Simulation summary

NaScSTe (R3m) by PBE → ΔH<sub>f</sub> -1.45 eV/atom
BaSr3 (Fm-3m) by PET-OMAD-S (machine-learned potential) → ΔH<sub>f</sub> 0.00 eV/atom
CoRu<sub>2</sub>Ni<sub>2</sub>Si<sub>10</sub> (Imm2) by MACE-MPA-0 (machine-learned potential) → ΔH<sub>f</sub> -0.38 eV/atom
SnGeSi14 (Amm2) by optB88-vdW (remark: doubtful: it includes the strain energy of another functional's geometry) → ΔH<sub>f</sub> 0.05 eV/atom